{"formula": "(0001)-oriented β-Si3N4 covered by NH2 and NH species at respective areal densities of 6.0 and 6.0 per nm²", "case": "etch step (*N)2(*NH)Hf(NH2) + HCl(g) → (*N)2(*NH)HfCl + NH3(g) (HCl replacing NH2; Hf in place of the reacting Si atom; the site also has a dative bond to *NH), computational cell spanning 1.50 nm² in the surface plane", "xc": "r2SCAN+rVV10", "remark": "the saddle covers only a later part of the step; the saddle may be that of another motion", "out-of-plane dipole change per cell at the transition state (relative to the surface before reaction, positive outwards) [e Å]": -0.29}
{"formula": "(2×1) Si0.5Ge0.5(100) with one hydrogen atom chemisorbed on each atom of the surface dimers", "case": "etch step (*Si)2SiH2 → the surface without it + SiH2(g) (SiH2 leaving; once the site has reacted with 1 H2), silicon atom with starting bonds of 1.49 and 1.49 Å to hydrogen and 2.35 and 2.35 Å to silicon, losing the 2.35 Å bond, 1.22 nm² simulation cell", "xc": "r2SCAN+rVV10", "remark": "one random arrangement of the alloy", "change in outward dipole moment per cell after the reaction step and removal of any gaseous product, relative to the surface before the step [e Å]": -0.04}